Simulation summary

| Formula | Symmetry | Case | Theory | Result |
|---|---|---|---|---|
| ZrNiSi2 | Pmn21 | -1% biaxial strain in the (010) plane | PBE | average DOS within approximately ±0.2 eV of the Fermi level 0.294 states/eV per atom; E_strained − E_unstrained 2.098 meV per atom; ⟨σ_∥⟩ (tension positive) -2.411 GPa |
| VHfSiGe | Pmm2 | - | PBE | average DOS within approximately ±0.2 eV of the Fermi level 0.685 states/eV per atom |
| Cd₂AsH | P4/mmm | - | PBEsol | average DOS within approximately ±0.2 eV of the Fermi level 0.249 states/eV per atom; avg. Fermi velocity v_F 7.854 10⁵ m/s; G_VRH 13.17 GPa; Hill Young's modulus E_H 37.18 GPa; C11 84.48 GPa; C12 77.96 GPa |
| Pd₃Co₃Fe₂ | P4mm | - | PBE | average DOS within approximately ±0.2 eV of the Fermi level 0.756 states/eV per atom; spin polarization around the Fermi energy -57.76 %; maximum site-projected spin moment 2.933 μ_B |
| MoC2 | P6222 | - | LDA | average DOS within approximately ±0.2 eV of the Fermi level 0.372 states/eV per atom |
| Al₂RuBiO₆ | R3 | in the BiRuFe₂O₆ lattice | PBEsol | average DOS within approximately ±0.2 eV of the Fermi level 0.454 states/eV per atom; spin polarization around the Fermi energy -96.37 %; maximum site-projected spin moment 0.763 μ_B |
| CuNiRu | Fmm2 | - | PBE | average DOS within approximately ±0.2 eV of the Fermi level 1.452 states/eV per atom; avg. Fermi velocity v_F 2.518 10⁵ m/s |
| VLiKF₆ | F4̄3m | - | PBE+U | average DOS within approximately ±0.2 eV of the Fermi level 0.792 states/eV per atom; spin polarization around the Fermi energy 100 %; maximum site-projected spin moment 1.128 μ_B |